Computed values

formula  symmetry  theory  heat of formation [eV/atom]
CaAgSbTe3  P21/m  r2SCAN+rVV10  -0.64
triclinic Ca$_{13}$Pt$_2$  P$\bar{1}$  DFT-r2SCAN  -0.34
C21H15F2NO  P21  r2SCAN+rVV10  -0.15
orthorhombic YSeI  Pmmn  r2SCAN+rVV10  -1.95
monoclinic Ba$_2$SrTcO$_6$  P2$_1$/c  DFT-r2SCAN  -2.58
rhombohedral Ba$_2$CaSi$_2$O$_6$  R$\bar{3}$m  DFT-r2SCAN  -3.04
orthorhombic ordered TlI$_{0.25}$Br$_{0.75}$  Cmmm  r2SCAN+rVV10  -0.86
La2Fe5Co12  R-3m  DFT-r2SCAN  -0.01
orthorhombic C$_6$H$_9$N$_3$O$_2$  P2$_1$2$_1$2$_1$  r2SCAN+rVV10  -0.33
orthorhombic Y$_4$Co$_3$Zn  Pmm2  DFT-r2SCAN  -0.12
monoclinic RhPt$_2$Cu$_8$  C2/m  DFT-r2SCAN  -0.07
GeSi64  P-43m  DFT-r2SCAN  0.07
tetragonal RhZnSn$_4$  I4/mcm  DFT-r2SCAN  -0.10
CaLa2SnO  P4/mmm  r2SCAN+rVV10  -1.70
tetragonal ScNiC  P4$_2$/mmc  DFT-r2SCAN  -0.46
Na2SrNpCl8  P2/m  r2SCAN+rVV10  -2.32
monoclinic RbLiTlI$_3$  P2$_1$/m  r2SCAN+rVV10  -1.24
monoclinic NiCo$_2$Te$_4$  C2/m  DFT-r2SCAN  -0.12
monoclinic Rb$_3$CoRh$_2$Se$_6$  C2/m  DFT-r2SCAN  -0.78
monoclinic La$_3$Cu$_2$Ag$_2$  C2/m  DFT-r2SCAN  -0.23
hexagonal Ba$_2$Ag$_3$In$_6$  P$\bar{6}$2m  DFT-r2SCAN  -0.37
Cs4NaCuO2Se  P4/mmm  r2SCAN+rVV10  -1.19
monoclinic Cs$_2$Sb$_2$OF$_{10}$  P2/c  DFT-r2SCAN  -2.71
tetragonal CaLaAu$_4$  I$\bar{4}$m2  DFT-r2SCAN  -0.77